Crystal  Case  Method  Remark  Result
amorphous Si3N4 with 4.3 NH2 and 4.3 NH per nm²  reaction MoOF4 → MoOF3* + F* at a full inhibitor layer of acetic acid (bound by AcOH + NH2* → C2H3O2* + NH3; 4.3 per nm²), 1.16 nm² cell, gas at 10 Pa  transition-state theory on rev-vdW-DF2//r²SCAN+rVV10  not checked against measurements; from a constrained structure, not a true saddle; its edge-sharing tetrahedra may be unusually reactive; one patch of a glass that a learned potential made; the slab has a lower form; the true top may be higher; with estimated vibrations  log10 of the rate constant of the reaction from the adsorbed state in s⁻¹ (400 °C) 2.6
Ru (0001), bare  reaction CF3C2H4SH → C3H4F3S* + H* (by C-H scission), cell footprint 1.01 nm², gas pressure set to 10 Pa  transition-state theory on rev-vdW-DF2//r²SCAN+rVV10  this method missed its lab check on sticking probabilities; with estimated vibrations  log10 of the rate constant of the reaction from the adsorbed state in s⁻¹ (250 °C) 7.5
OH-terminated amorphous HfO2 (6.7 OH nm⁻²)  reaction pyrrole → NC4H4* + H* (by N-H scission), cell footprint 1.19 nm², gas pressure set to 10 Pa  transition-state theory on ωB97M-V//r²SCAN+rVV10  r2SCAN+rVV10 missed its lab check on sticking probabilities; a higher saddle may lie on the way; an approximate top, which may be no true saddle; one patch of a glass that a learned potential made; with estimated vibrations  log10 of the rate constant of the reaction from the adsorbed state in s⁻¹ (250 °C) 5.7
OH-terminated amorphous Al2O3 (7.2 OH nm⁻²)  reaction APTES → C9H22NO3Si* + H* (by N-H scission; APTES = (3-aminopropyl)triethoxysilane), cell footprint 1.11 nm², gas pressure set to 10 Pa  transition-state theory on optB88-vdW//r²SCAN+rVV10  r2SCAN+rVV10 missed its lab check on sticking probabilities; crowded by its periodic images; one patch of a glass that a learned potential made; the slab has a lower form; with estimated vibrations  log10 of the rate constant of the reaction from the adsorbed state in s⁻¹ (250 °C) -2.1
amorphous SiO2 with 4.1 OH per nm²  reaction MoF6 → MoF5* + F* at a full inhibitor layer of butylphosphonic acid (bound by BuPO3H2 + OH* → PC4H10O3* + H2O; 3.4 per nm²), less one molecule per cell,, 1.45 nm² cell, gas at 10 Pa  transition-state theory on HSE06-D3(BJ)//r²SCAN+rVV10  not checked against measurements; an unconfirmed saddle; one patch of a glass that a learned potential made; the slab has a lower form; with estimated vibrations  log10 of the rate constant of the reaction from the adsorbed state in s⁻¹ (400 °C) 0.4
W (110), bare  reaction [C4H7O]* + Hf(NMe2)4 → NMe2* + [C4H7O]Hf(NMe2)3* (Hf(NMe2)4 = tetrakis(dimethylamido)hafnium) at a full inhibitor layer of butanal (bound by butanal → C4H7O* + ½ H2; 4.0 per nm²), less one molecule per cell,, cell footprint 1.48 nm², gas pressure set to 10 Pa  transition-state theory on optB88-vdW//r²SCAN+rVV10  not checked against measurements; with estimated vibrations  log10 of the rate constant of the reaction from the adsorbed state in s⁻¹ (250 °C) -6.1
Cu (111), bare  reaction HCOOH → CHO2* + H* (by C-H scission), cell footprint 0.88 nm², gas pressure set to 10 Pa  transition-state theory on optB88-vdW//r²SCAN+rVV10  r2SCAN+rVV10 missed its lab check on sticking probabilities; with estimated vibrations  log10 of the rate constant of the reaction from the adsorbed state in s⁻¹ (250 °C) 2.1
TiN(111) surface with a full O monolayer at bulk-continuation N sites, one in three O present as O-H  reaction O-[C5H13O2Si]* + Ru(EtCp)2 → O-Ru(EtCp)* + [C5H13O2Si]EtCp (Ru(EtCp)2 = bis(ethylcyclopentadienyl)ruthenium) at a full inhibitor layer of trimethoxy(propyl)silane (bound by Si(nPr)(OMe)3 + H* → SiC5H13O2* + CH4O; 1.8 per nm²), cell footprint 1.62 nm², gas pressure set to 10 Pa  transition-state theory on rev-vdW-DF2//r²SCAN+rVV10  not checked against measurements; a surface atom is drawn up, over an unknown barrier; from a constrained structure, not a true saddle; other bonds change too; with estimated vibrations  log10 of the rate constant of the reaction from the adsorbed state in s⁻¹ (250 °C) -45.7
amorphous TiO2 (4.1 OH/nm²) after the reaction Mo(CO)6 → Mo(CO)5* + CO  reaction Mo(CO)5* + H2 → Mo(CO)4(H2)* + CO, cell footprint 1.46 nm², gas pressure set to 10 Pa  transition-state theory on ωB97M-V//r²SCAN+rVV10  not checked against measurements; one patch of a glass that a learned potential made; the ligand could probably leave far faster unaided  log10 of the rate constant of the reaction from the adsorbed state in s⁻¹ (250 °C) 4.8